| Crystal | Space group | Method | Result |
|---|---|---|---|
| Ti4Sb | Imma | r²SCAN | elastic constant C44 19.0 GPa; elastic constant C55 65.1 GPa; elastic constant C66 44.8 GPa |
| CaSnAs | P4/nmm, No. 129 | r2SCAN+rVV10 | elastic constant C11 83.9 GPa; elastic constant C12 53.5 GPa; elastic constant C13 14.8 GPa; elastic constant C33 107 GPa; elastic constant C44 22.7 GPa; elastic constant C66 49.8 GPa |
| BaTmFe₄O₇ | P2₁, No. 4 | r2SCAN+U | elastic constant C46 -2.7 GPa |
| LaCuNb₂O₇Cl | P4/mmm, No. 123 | r²SCAN | elastic constant C11 270 GPa; elastic constant C12 43.1 GPa; elastic constant C13 130 GPa; elastic constant C33 308 GPa; elastic constant C44 33.7 GPa; elastic constant C66 52.2 GPa |
| Mg₂Pt₃Si | R-3m, No. 166 | r²SCAN | elastic constant C11 294 GPa; elastic constant C12 103 GPa; elastic constant C13 96.9 GPa; elastic constant C33 317 GPa; elastic constant C44 47.9 GPa; elastic constant C14 10.2 GPa |
| Tl₃BO₃ | P6₃/m, No. 176 | r²SCAN | elastic constant C11 49.6 GPa; elastic constant C12 10.0 GPa; elastic constant C13 19.9 GPa; elastic constant C33 33.8 GPa; elastic constant C44 10.2 GPa |
| La₂Ag₃Au₂ | C2/m, No. 12 | r²SCAN | elastic constant C44 25.2 GPa; elastic constant C55 20.4 GPa; elastic constant C66 34.3 GPa; elastic constant C15 -3.8 GPa; elastic constant C25 -7.4 GPa; elastic constant C35 4.1 GPa |
| Ca₂Ni₃GaGe₄ | P-4m2, No. 115 | r²SCAN | elastic constant C11 163 GPa; elastic constant C12 46.5 GPa; elastic constant C13 78.4 GPa; elastic constant C33 160 GPa; elastic constant C44 39.3 GPa; elastic constant C66 31.2 GPa |